DFT results

| crystal | symmetry | case | theory | remark | highest zone-center phonon [cm-1] |
|---|---|---|---|---|---|
| Fe-Ni-Mn compound Fe4Ni3Mn | Pmmm, #47 | - | DFT (PBEsol) | doubtful; without LO-TO splitting | 292 |
| BeGeN2 | I-42d, #122 | - | MACE-MPA-0 (machine-learned potential) | without LO-TO splitting | 749 |
| InTe | - | sheet | DFT-LDA | without LO-TO splitting | 211 |
| InGa3BBi5 | R3m | - | PET-MAD-S 1.6 (machine-learned potential) | without LO-TO splitting | 450 |
| Cd4SSe2Te | P-4m2 | - | Stillinger-Weber (force field) | without LO-TO splitting | 364 |
| In2SnTe | I-42d | - | SevenNet-l3i5 (machine-learned potential) | without LO-TO splitting | 181 |
| W-Mo compound W4Mo3 | I4/mmm, #139 | - | EAM (force field) | without LO-TO splitting | 232 |
| C6H3Cl2NO2 | P21/m | - | PET-OMat-S+D3(BJ) (machine-learned potential) | without LO-TO splitting | 3180 |
| Co-Al compound Co7Al | Fm-3m, #225 | - | DFT (PBEsol) | without LO-TO splitting | 390 |
| UBC | Cmcm, #63 | - | DFT (PBEsol) | without LO-TO splitting | 960 |
| V3NiN | Pm-3m | - | DFT (r2SCAN) | without LO-TO splitting | 780 |
| Y3Ni4Ge4 | Immm | - | DFT (PBEsol) | without LO-TO splitting | 245 |
| Y2H2FBr3 | P3m1, #156 | - | PET-MAD-S 1.6+D3(BJ) (machine-learned potential) | without LO-TO splitting | 1281 |
| Ta-Pt compound Ta3Pt2 | I4/mmm, #139 | - | MACE-MPA-0 (machine-learned potential) | without LO-TO splitting | 125 |
| potassium sodium gold antimonide (K3NaAu2Sb2) | Pm, #6 | - | DFT (PBEsol) | without LO-TO splitting | 187 |
| Hf-Zr-Ir-Co compound HfZrIrCo | F-43m, #216 | - | MACE-MPA-0 (machine-learned potential) | not the ground state; without LO-TO splitting | 178 |
| Ca2Au3P | R-3m | - | PET-OMat-S (machine-learned potential) | without LO-TO splitting | 199 |
| tin cadmium mercury sulfide (SnCd2HgS4) | I-42m, #121 | - | DFT (PBEsol) | without LO-TO splitting | 293 |
| Ti-Mn-Ir-Pd compound TiMnIrPd | P42/mmc, #131 | - | PET-OMat-S (machine-learned potential) | without LO-TO splitting | 278 |
| Ba2TlPCl2 | P-6m2, #187 | -2.25% uniaxial deformation along [1-100] | MACE-MPA-0 (machine-learned potential) | without LO-TO splitting | 238 |
| Ca-Ir-Sn compound CaIr2Sn7 | I4/mmm, #139 | - | PET-OMat-S (machine-learned potential) | without LO-TO splitting | 176 |
| alpha-Mg2V2O7 | - | -3% axial strain along [010] at fixed cross-section | DFT (PBEsol) | without LO-TO splitting | 998 |
| sodium nickel aluminum selenide (NaNi2AlSe4) | I-42m, #121 | - | DFT (PBEsol) | without LO-TO splitting | 346 |
| CdScAlS2Te2 | C2, #5 | - | PET-OMat-S (machine-learned potential) | without LO-TO splitting | 402 |
| HfTaCoSi2 | I-4m2 | - | DFT-LDA | doubtful; without LO-TO splitting | 532 |
| Rb2VBr2I4 | I4/mmm, #139 | - | DFT (PBEsol) | without LO-TO splitting | 286 |
| Mn-Co-Bi compound MnCoBi3 | Cmmm, #65 | - | MACE-MPA-0 (machine-learned potential) | without LO-TO splitting | 189 |
| cerium iron nickel nitride (Ce2FeNiN) | P4/mmm, #123 | - | DFT (PBEsol) | without LO-TO splitting | 894 |
| cobalt niobium silicide (CoNb2Si2) | C2/m, #12 | - | PET-OMat-S (machine-learned potential) | without LO-TO splitting | 472 |
| strontium nickel oxide (Sr3NiO4) | Pm-3m, #221 | - | MACE-MPA-0 (machine-learned potential) | not the ground state; without LO-TO splitting | 351 |
| beryllium cadmium selenide (BeCd6Se7) | R3, #146 | - | DFT (PBEsol) | without LO-TO splitting | 448 |
| Y-Pt-Pd compound Y2PtPd3 | R-3m, #166 | - | MACE-MPA-0 (machine-learned potential) | without LO-TO splitting | 240 |